At the the study of doping limits (r2SCAN, against HSE06's band edges) level, SrCaGe in Pnma shows an n-type pinning energy below the CBM of -0.627 eV and a p-type doping limit above the VBM of -0.44 eV.